* CrOBr, sheet: WC magnetic moment 1.00 μB per atom
* Mn₇Ni₈Sn (R3̄m): PBE magnetic moment 1.90 μB per atom
* WTi2VO8 (C222), +3.6% uniaxial strain along [010]: PBEsol magnetic moment 0.22 μB per atom
* Ni₃Zn (Pm3̄m): r2SCAN+rVV10 magnetic moment 0.37 μB per atom
* H₂NiO₂ (P3m1): r2SCAN+rVV10 (remark: not the ground state) magnetic moment 0.40 μB per atom
* Ta₃VS₁₀ (P4mm), under 1 GPa pressure: PBE magnetic moment 0.06 μB per atom
* L10 MnGa, under 3 GPa pressure: PBE magnetic moment 1.23 μB per atom
* ScCoO₃ (P4mm), under 3 GPa pressure: PBE magnetic moment 0.39 μB per atom
* Gd2CuO4 (I4/mmm): LDA magnetic moment 2.00 μB per atom
* AgFeAlF6 (P42nm): PBE+U magnetic moment 0.44 μB per atom
* Fe₅Co₃B₄ (Cm), (010)-plane biaxial strain: -0.8%: LDA (remark: doubtful) magnetic moment 0.78 μB per atom
* Li₄Fe₃CoO₈ (R3̄m), +1% strain applied along the [0001] axis: r2SCAN magnetic moment 0.94 μB per atom